Computed values

According to LAK on r2SCAN geometries, an In atom (bonded to 4 O at 2.02 to 2.09 Å) in amorphous InGaZnO$_4$ with a low mass density of 5.24 g cm⁻³ (defect-free, quenched sample 7) (remark: such values missed their lab check, which had only other elements; a learned potential made the glass) has a ¹¹⁵In C_Q of 275 MHz.